{"compound": "GeSe glass", "system": "reaction Ge-Se + HCl → Ge-Cl + H-Se of one molecule with one Ge-Se bond, at one 2.4 Å bond picked as typical, with the attacked Ge bonded to 2 Se and 2 Ge, and the leaving Se to 2 Ge at an angle of 96° to the bond, with the molecule beside it, before it reacts", "method": "r2SCAN+rVV10", "remark": "a learned potential made the glass", "Bader charge of the attacked Ge [e]": 0.44, "Bader charge of the leaving Se [e]": -0.50, "Bader charge of the molecule's Cl [e]": -0.46, "Bader charge of the transferred H [e]": 0.32}
{"compound": "SiH3Cl* → SiH2Cl* + H* on the Si-terminated CoSi2(111) surface with 3.6 CO/nm² preadsorbed", "system": "periodic surface cell of 1.12 square nanometres", "method": "rev-vdW-DF2", "remark": "DFT didn't follow the whole path", "Si-H distance in the transition state (breaking bond) [Å]": 1.73, "magnitude of the transition state's imaginary frequency (rigid slab) [cm-1]": 531, "net Bader charge on the adsorbate in the transition state [e]": -0.23, "zero-point correction to the forward barrier [eV]": -0.07}
{"compound": "extra W atom in amorphous hydrogenated SiC (SiC:H) containing 42% H", "system": "net charge +1, Fermi energy at midgap, cell average over ground-state sites", "method": "r2SCAN", "remark": "not checked against measurements; the glass is a bond-switching model; an electronic state is unsure", "solution energy (against bulk W) [eV]": 4.12, "solution energy (against a free W atom) [eV]": -3.80}
{"compound": "La2Si2O7 glass", "system": "reaction Si-O + HF → Si-F + H-O of one molecule with one Si-O bond, arithmetic mean across 2 typical bonds", "method": "r2SCAN+rVV10", "remark": "barely checked against measurements; a learned potential made the glass; probably about 0.2 eV too low, to judge by coupled cluster on molecules; the search is unsure in glasses with a metal; many such bonds gave no path; the molecule may have easier ways to react; at some sites the attacked bond doesn't fully break; includes the molecule's move from another atom, where it may react more easily", "activation barrier (from the molecule's lowest state beside the bond) [eV]": 0.87}
{"compound": "fluorinated m-ZrO2(-111) with 18.0 F/nm²", "system": "reaction Zr(OiPr)3* + F* → Zr vacancy + ZrF(OiPr)3(g) at a top Zr atom (originally bonded to 6 F; already out on the surface, 6.4 Å from its lattice site), on a reconstructed surface, cell area 1.33 nm²", "method": "HSE06-D3(BJ)//r2SCAN+rVV10", "remark": "not checked against measurements; includes a rearrangement of the surface; the surface has many rebuilt forms, and lower ones may exist; the surface is metastable, as it has a lower form", "desorption energy of the etch product [eV]": 3.84}
{"compound": "junction of two C40 TaSi2(0001) electrodes across 7 atomic planes of Ta-terminated B1 TaN(111)", "system": "stack listed bottom to top, 3:7:3 surface unit cells, maximum strain 0.4%, twist between close-packed rows of successive crystals 17° then 17°", "method": "r2SCAN", "remark": "this method missed its lab check; an idealized interface", "work of adhesion (between the lower TaSi2 and the TaN) [J/m²]": 4.79}
{"compound": "Sn at the coincidence boundary between Ru (0001) and 3C-SiC (111) terminated by Si", "system": "area per solute 0.76 nm², supercell with 4:3 surface cells, rotation angle 30°, in-plane strains in SiC of 1.4% and 1.4%", "method": "PBEsol", "remark": "not checked against measurements; an idealized interface, with no sites tried inside the SiC", "segregation energy from a substitutional site in bulk Ru (negative if bound) (most stable site) [eV]": -0.77}
{"compound": "hydroxylated α-Al2O3(1-102), with 4.1 terminal OH and 4.1 bridging OH per nm², after replacing 8.2 OH per nm² by Cl", "system": "in-plane supercell area: 1.22 nm2", "method": "r2SCAN+rVV10", "remark": "a rebuilt layer, which a real surface needn't reach; the starting surface has a lower form", "mean Bader charge (added Cl bonded to 2 Al) [e]": -0.83, "mean Cl-Al bond length (added Cl bonded to 2 Al) [Å]": 2.343}
{"compound": "bare Rh(111) surface", "system": "surface Rh atom (bonded to H and 9 Rh, and to C and Pt of the adsorbate; 0.1 Å above the adsorbate-free surface's top heavy atom) beside intact adsorbed Pt(MeCp)Me3, surface coverage 1.01 nm⁻²", "method": "r2SCAN+rVV10", "remark": "partly dissociated, with a bond stretched by over 18%", "bond length Rh-H [Å]": 1.88, "shortest bond length Rh-Rh [Å]": 2.68, "longest bond length Rh-Rh [Å]": 2.76, "bond length Rh-C (to the adsorbate) [Å]": 2.29, "bond length Rh-Pt (to the adsorbate) [Å]": 2.74}
{"compound": "conversion of Mo(C6H6)* to C6H6* and Mo* on the oxygen-covered (16.2 atoms/nm²) (321) face of molybdenum", "system": "periodic surface cell of 1.11 square nanometres", "method": "optB88-vdW//rev-vdW-DF2", "remark": "the same calculation in rev-vdW-DF2 missed its lab check on clean surfaces' barriers; an adsorbed state may be short-lived; the surface itself rearranges; the layer rearranges into a higher form than its reference, and a lower one may exist; a lower path may have been missed; only an estimate, as no saddle converged; the top lies below the separated reactants or products", "activation barrier from the adsorbed reactant [eV]": 1.64}
{"compound": "hydroxylated m-HfO2(-111) (2.3 terminal OH and 2.3 μ-OH per nm²)", "system": "band of the bend of OH bonded to Ga and Hf (the lower in wavenumber of 2 such; one mode per cell) at the reacting site after the step O-H* + GaEt3 → O-GaEt2* + C2H6, slab model with a cell area of 1.3 nm²", "method": "rev-vdW-DF2", "remark": "not checked against measurements; the product may have lower forms", "infrared intensity (per cell, field normal to the surface) [km/mol]": 0.9}
{"compound": "In-Ga-Zn oxide (amorphous, 3:1:1 metal atomic ratio)", "system": "Zn atom (bonded to 4 O; 2.90 Å from the defect) at an O vacancy (charge +2; the missing O was bonded to 3 In and 1 Zn; nearest metals In at 2.2 Å, In at 2.4 Å, Zn at 2.7 Å, In at 2.7 Å and Zn at 2.9 Å)", "method": "HSE06 on r2SCAN geometries", "remark": "such values missed their lab check; a learned potential made the glass", "quadrupole coupling C_Q of ⁶⁷Zn [MHz]": 20.8}